Task: estimate the LAK on r2SCAN geometries result for an O atom (bonded to 3 In and 1 Zn; 2.42 Å from the defect) at an O vacancy (charge +2; the missing O was bonded to 2 In, 1 Ga and 1 Zn; nearest metals In at 2.3 Å, Zn at 2.4 Å, In at 2.5 Å, Ga at 2.8 Å and Zn at 3.3 Å) in amorphous InGaZnO4 (remark: such values missed their lab check; a learned potential made the glass).
Answer: C_Q(¹⁷O) 2.27 MHz

Q: What does transition-state theory on HSE06-D3(BJ)//r2SCAN+rVV10 give for the reaction O-H* + HfCl4 → O-HfCl3* + HCl at a full inhibitor layer of aniline (bound by aniline + OH* → C6H6N* + H2O; 2.3 per nm²) on hydroxylated monoclinic ZrO2(-111) with 4.5 bridging OH nm⁻² (in-plane cell area 1.33 nm², pressure of the gas 10 Pa) (remark: not checked against measurements; an unconfirmed saddle; the separated products may be too high; with estimated vibrations)?
A: The log10(net TOF / s⁻¹) at 150 °C, without competing reactions is 4.2, the log10(net TOF / s⁻¹) at 250 °C, without competing reactions is 4.1 and the log10(net TOF / s⁻¹) at 350 °C, without competing reactions is 4.1.

Task: estimate the r2SCAN result for Zr on B's site in Al7BN8 (Cm) (an ordered alloy).
Answer: r_min(Zr–N), charge state q = +1 2.05 angstrom, Δr(Zr) from the lattice site, q = +1 0.18 angstrom, r_min(Zr–N), charge state q = 0 2.09 angstrom, Δr(Zr) from the lattice site, q = 0 0.34 angstrom, r_min(Zr–N), charge state q = -1 2.06 angstrom and Δr(Zr) from the lattice site, q = -1 0.20 angstrom

Q: What does ωB97M-V//ωB97X-D3(BJ) give for the gas-phase dissociation NMe2Pr → CH3NCH2CH2CH3 + CH3 (parent molecule: N,N-dimethylpropylamine) (remark: not checked against measurements)?
A: The bond dissociation energy at 0 K is 3.25 eV.